DFT results

[DFT-PBE] Co₂VTiSi₂ (P2₁/m) (remark: doubtful: it includes the strain energy of another functional's geometry): energy of formation = -0.63 eV per atom
[DFT (r2SCAN)] Rh₄MgCaO₈ (F4̄3m) (remark: doubtful: it includes the strain energy of another functional's geometry): energy of formation = -1.46 eV per atom
[vdW-DF-cx] WZrO₄ (Pc) (remark: doubtful: it includes the strain energy of another functional's geometry): energy of formation = -2.72 eV per atom
[vdW-DF-cx] WZr₃O₈ (P1) (remark: doubtful: it includes the strain energy of another functional's geometry): energy of formation = -3.18 eV per atom
[PET-MAD-S 1.6 (machine-learned potential)] In₆P₂As₃Sb (Cm): energy of formation = -0.34 eV per atom
[r²SCAN+rVV10] BiSbSe₂Te (R3m) (remark: doubtful: it includes the strain energy of another functional's geometry): energy of formation = -0.27 eV per atom
[DFT-PBEsol] Ag₂CsCl₂I (P2₁/m): energy of formation = -0.97 eV per atom
[MACE-MPA-0 (machine-learned potential)] Ga6P3Sb2As (Pm): energy of formation = -0.29 eV per atom